Mg3Al2Si3O12 (Ia-3d) by DFT-r2SCAN -> formation energy -3.11 eV/atom; vs observed: formation enthalpy = -6286.5 kJ/mol, or -3.2578 eV/atom (pyrope, 298 K, assessed for consistency with phase equilibria)
MnCu3 (Pm-3m) by DFT-r2SCAN -> formation energy 0.01 eV/atom
rhombohedral zinc manganese fluoride ZnMnF6 (R-3, rhombohedral) by r2SCAN+U -> formation energy -2.58 eV/atom
cubic silver zinc chromium sulfide AgZnCr4S8 (F-43m, cubic) by DFT-r2SCAN -> formation energy -0.92 eV/atom
Cu6TaNbSe8 (F-43m) by DFT-r2SCAN -> formation energy -0.60 eV/atom
hexagonal nickel rhodium phosphide NiRhP (P-62m, hexagonal) by DFT-r2SCAN -> formation energy -0.64 eV/atom
scheelite-type NaTcO4 by DFT-r2SCAN -> formation energy -1.78 eV/atom
CuScSeS (C2/m) by DFT-r2SCAN -> formation energy -1.39 eV/atom
triclinic BaGeB2Se6 (P1, triclinic) by DFT-r2SCAN -> formation energy -0.72 eV/atom
orthorhombic barium yttrium copper oxide Ba2YCu4O8 (Cmmm, orthorhombic) by DFT-r2SCAN -> formation energy -1.90 eV/atom
phenakite-type BeP2N4 by DFT-r2SCAN -> formation energy -0.85 eV/atom
triclinic In2SiS3 (P-1, triclinic) by r2SCAN+rVV10 -> formation energy -0.57 eV/atom